triclinic C16H28Mg3N2O24 (P-1) / r2SCAN+rVV10 / electron density of states mass: 9.9 m_e / effective density of conduction states at 300 K: 7.8e+20 per cm³ / distance to the next conduction band: 0.08 eV / hole mass: 23 m_e / hole density of states mass: 13 m_e / effective density of valence states at 300 K: 1.1e+21 per cm³
orthorhombic Sn2CaSrO6 (Pmc21) / r2SCAN meta-GGA / electron density of states mass: 0.40 m_e / effective density of conduction states at 300 K: 6.3e+18 per cm³ / distance to the next conduction band: 2.56 eV / hole mass: 2.7 m_e / hole density of states mass: 4.2 m_e / effective density of valence states at 300 K: 2.2e+20 per cm³
monoclinic K4As2O7 (C2/c) / r2SCAN meta-GGA / electron density of states mass: 0.52 m_e / effective density of conduction states at 300 K: 9.4e+18 per cm³ / distance to the next conduction band: 0.74 eV / hole density of states mass: 29 m_e / effective density of valence states at 300 K: 3.9e+21 per cm³ / distance to the next valence band: 0.00 eV
trigonal Mg2BaRb3Cl9 (P-3m1) / r2SCAN+rVV10 / electron density of states mass: 0.52 m_e / effective density of conduction states at 300 K: 9.5e+18 per cm³ / distance to the next conduction band: 0.85 eV / hole mass: 2.9 m_e / hole density of states mass: 9.3 m_e / effective density of valence states at 300 K: 7.2e+20 per cm³